Calculated properties

formula	case	functional	remark	result
pre-reaction complex of the gas-phase ligand exchange TaI<sub>5</sub> + AlH(CH<sub>3</sub>)<sub>2</sub> → TaHI<sub>4</sub> + Al(CH<sub>3</sub>)<sub>2</sub>I	singlet	ωB97X-D3(BJ)	-	r_Ta–I (bond cleaved in the reaction) 2.73 Å; Mayer bond order for the tantalum–iodine bond that undergoes cleavage in the reaction 0.95; r_Al–H (bond cleaved in the reaction) 1.60 Å; Mayer bond order for the aluminum–hydrogen bond that undergoes cleavage in the reaction 0.89; r(Ta–H) for the bond made in the reaction 3.62 Å; bond order (Mayer) of the Ta–H bond formed on going from reactants to products 0.04
product complex for the gas-phase ligand-exchange reaction TaI<sub>5</sub> + Al(C<sub>2</sub>H<sub>5</sub>)<sub>3</sub> → Ta(C<sub>2</sub>H<sub>5</sub>)I<sub>4</sub> + Al(C<sub>2</sub>H<sub>5</sub>)<sub>2</sub>I	singlet	ωB97X-D3(BJ)	-	r_Ta–I (bond cleaved in the reaction) 2.88 Å; Mayer bond order for the tantalum–iodine bond that undergoes cleavage in the reaction 0.72; r_Al–C (bond cleaved in the reaction) 3.64 Å; Mayer bond order for the aluminum–carbon bond that undergoes cleavage in the reaction 0.00; r(Ta–C) for the bond made in the reaction 2.19 Å; bond order (Mayer) of the Ta–C bond formed on going from reactants to products 1.07
entrance-channel complex for gas-phase formation of Ta(SiCl<sub>2</sub>I)I<sub>4</sub> from TaI<sub>5</sub> and SiCl<sub>2</sub> by insertion	singlet	ωB97X-D3(BJ)	-	r_Ta–I (bond cleaved in the reaction) 2.85 Å; Mayer bond order for the tantalum–iodine bond that undergoes cleavage in the reaction 0.69; r(Ta–Si) for the bond made in the reaction 3.67 Å; bond order (Mayer) of the Ta–Si bond formed on going from reactants to products 0.03; r(Si–I) for the bond made in the reaction 2.67 Å; bond order (Mayer) of the Si–I bond formed on going from reactants to products 0.71
gaseous TaI3⁺	doublet, cation of: tantalum triiodide	ωB97X-D3(BJ)	-	tantalum–iodine distance (centre to ligand) 2.524 Å; θ_I-Ta-I 120 °
the gas-phase protolysis TaBr5 + HI → TaBr4I + HBr	-	ωB97X-D3(BJ)	-	r(Ta–I) for the bond formed in the first product 2.61 Å; Mayer bond order (MBO) of the newly formed Ta–I bond in the first product 1.29; Hirshfeld atomic charge of tantalum in product 1 0.45 e; length of the newly formed H–Br bond in the second product 1.42 Å; Mayer's bond order for the new hydrogen-bromine bond in the second-listed product 0.99
reactant-side complex (gas-phase protolysis, TaI<sub>5</sub> + N<sub>2</sub>H<sub>4</sub> → Ta(NH<sub>2</sub>NH)I<sub>4</sub> + HI)	singlet	ωB97X-D3(BJ)	-	r_Ta–I (bond cleaved in the reaction) 2.70 Å; Mayer bond order for the tantalum–iodine bond that undergoes cleavage in the reaction 1.09; r_H–N (bond cleaved in the reaction) 1.01 Å; Mayer bond order for the hydrogen–nitrogen bond that undergoes cleavage in the reaction 0.92; r(Ta–N) for the bond made in the reaction 2.26 Å; bond order (Mayer) of the Ta–N bond formed on going from reactants to products 0.95
the transition state of the gas-phase silylation TaI5 + SiH2Cl2 → Ta(SiHCl2)I4 + HI	singlet path	ωB97X-D3(BJ)	-	d(Ta–I) of the breaking bond 3.47 Å; MBO of the breaking Ta–I bond 0.36; d(H–Si) of the breaking bond 1.93 Å; MBO of the breaking H–Si bond 0.14; Ta-Si distance (forming bond) 2.65 Å; Mayer bond order of the forming Ta-Si bond 0.76
TaI<sub>5</sub> + SiH<sub>2</sub> → Ta(SiH<sub>2</sub>I)I<sub>4</sub> (insertion, gas phase)	-	ωB97X-D3(BJ)	-	Ta–I bond distance (reacting bond, first reactant) 2.61 Å; Ta-I Mayer BO (reacting bond, reactant 1) 1.26; Hirshfeld atomic charge on tantalum in reactant 1 0.34 e
reaction of TaI<sub>5</sub> with HCl to form TaClI<sub>4</sub> and HI in the gas phase	-	ωB97X-D3(BJ)	-	Ta–I bond distance (reacting bond, first reactant) 2.61 Å; Ta-I Mayer BO (reacting bond, reactant 1) 1.26; Hirshfeld atomic charge on tantalum in reactant 1 0.34 e; R_H–Cl (reacting bond in reactant 2) 1.28 Å; Mayer bond order in reactant 2 of the H–Cl bond involved in the reaction 0.99
pre-reactive complex for gas-phase ligand exchange between TaI5 and AlCl3 to form TaClI4 and AlCl2I	singlet spin state	ωB97X-D3(BJ)	-	r_Ta–I (bond cleaved in the reaction) 2.81 Å; Mayer bond order for the tantalum–iodine bond that undergoes cleavage in the reaction 0.77; r_Al–Cl (bond cleaved in the reaction) 2.11 Å; Mayer bond order for the aluminum–chlorine bond that undergoes cleavage in the reaction 1.11; r(Ta–Cl) for the bond made in the reaction 4.32 Å; bond order (Mayer) of the Ta–Cl bond formed on going from reactants to products 0.03
reaction intermediate for the protolytic cleavage TaI<sub>5</sub> + N<sub>2</sub>H<sub>4</sub> → Ta(NH<sub>2</sub>NH)I<sub>4</sub> + HI (gas phase)	singlet, whose only reacting bonds are the old H-N and the new Ta-N	ωB97X-D3(BJ)	-	r_Ta–I (bond cleaved in the reaction) 4.69 Å; Mayer bond order for the tantalum–iodine bond that undergoes cleavage in the reaction 0.05; r_H–N (bond cleaved in the reaction) 1.06 Å; Mayer bond order for the hydrogen–nitrogen bond that undergoes cleavage in the reaction 0.81; r(Ta–N) for the bond made in the reaction 2.19 Å; bond order (Mayer) of the Ta–N bond formed on going from reactants to products 1.20
TaI<sub>5</sub> + SiF<sub>2</sub> → Ta(SiF<sub>2</sub>I)I<sub>4</sub> (insertion, gas phase)	-	ωB97X-D3(BJ)	the bond is only partly broken in the product	distance in the product between the formerly bonded Ta and I atoms 3.06 Å; MBO of the broken Ta–I bond in the product 0.48; d(Ta–Si) of the new bond in the product 2.54 Å; Mayer bond order of the new Ta-Si bond in the product 0.94; d(Si–I) of the new bond in the product 2.48 Å; Mayer bond order of the new Si-I bond in the product 0.92